{"compound": "La2Ag3Zn4In", "space_group": "P-4m2", "system": "neutral La-on-Zn antisite (site 1 of 3), 30-atom cell, from the pure elements", "method": "DFT (r2SCAN)", "ΔEf [eV]": 0.95}
{"compound": "TlCdAsBr6", "space_group": "P312", "system": "neutral Br interstitial, 27-atom cell, from the pure elements", "method": "DFT (r2SCAN)", "ΔEf [eV]": 0.80}
{"compound": "Cd4Zn3S6Se", "space_group": "R3m", "system": "neutral Cd vacancy (site 2 of 4), 42-atom cell, from the pure elements", "method": "DFT (LDA)", "remark": "doubtful: it includes the strain energy of another functional's geometry", "ΔEf [eV]": 3.95}
{"compound": "LaPO4", "space_group": "P6222", "system": "neutral P interstitial, 36-atom cell, from the pure elements", "method": "MACE-MPA-0+D3(BJ) (machine-learned potential)", "ΔEf [eV]": 2.91}
{"compound": "ReOF2", "system": "Vac_O⁰ in a sheet, 32-atom simulation cell, with respect to the elemental phases", "method": "DFT-PBEsol", "ΔEf [eV]": 4.54}
{"compound": "Fr2AgAuCl6", "space_group": "No. 139", "system": "Ag_i⁰, 30-atom simulation cell, with respect to the elemental phases", "method": "hybrid DFT (HSE06)", "remark": "doubtful: it includes the strain energy of another functional's geometry", "ΔEf [eV]": 0.82}
{"compound": "YZr3Al8", "space_group": "No. 156", "system": "Zr_Al⁰ (site 1 of 4), 36-atom simulation cell, with respect to the elemental phases", "method": "WC", "remark": "doubtful: it includes the strain energy of another functional's geometry", "ΔEf [eV]": 1.02}
{"compound": "Cu2GeSeTe2", "space_group": "No. 36", "system": "Vac_Te⁰, 36-atom simulation cell, with respect to the elemental phases", "method": "hybrid DFT (HSE06)", "remark": "doubtful: it includes the strain energy of another functional's geometry", "ΔEf [eV]": 1.09}
{"compound": "V2Ru3Ir3", "space_group": "No. 187", "system": "neutral vanadium antisite on the Ru site, 24-atom simulation cell, with respect to the elemental phases", "method": "hybrid DFT (HSE06)", "remark": "doubtful: it includes the strain energy of another functional's geometry", "ΔEf [eV]": -1.14}
{"compound": "Nb2MoAlC2", "space_group": "P3m1", "system": "neutral Al vacancy (next to 6 Al and 6 Nb), 48-atom cell, from the pure elements", "method": "vdW-DF2", "remark": "doubtful: it includes the strain energy of another functional's geometry", "ΔEf [eV]": 2.04}
{"compound": "Nb2CN", "space_group": "No. 187", "system": "Vac_C⁰ (site 2 of 2), 48-atom simulation cell, with respect to the elemental phases", "method": "r2SCAN+SOC", "remark": "doubtful: it includes the strain energy of another functional's geometry", "ΔEf [eV]": 0.76}
{"compound": "Li2BiSbTe4", "space_group": "No. 10", "system": "Sb_Bi⁰, 32-atom simulation cell, with respect to the elemental phases", "method": "DFT (r2SCAN)", "ΔEf [eV]": 0.41}